Cd3SeTe2 (space group Cm) | r2SCAN | theoretical density 5.622 g/cm3 | average distance from each atom to its closest neighbor 2.734 angstrom | lattice parameter a 19.73 angstrom | unit-cell parameter b 4.544 angstrom | unit-cell parameter c 9.091 angstrom | conventional unit cell angle β 103.3 deg